With ωB97M-V/SMD//B3LYP-D4 with no outer waters, we obtain for the aqueous-phase complexation reaction Ru(OH)4(H2O)2 + C4H6O6 ⇌ Ru(C4H3O6)(OH)(H2O)2 + 3 H2O (ligand, in any protonation state: L-tartrate) (remark: not checked against measurements, and ωB97M-V/SMD's mean absolute error on binding constants is 9.3 log units) a log Keq at 25 °C of 13.0 and a standard Gibbs energy of reaction (ΔrG°) at 25 °C of -74.4 kJ mol⁻¹.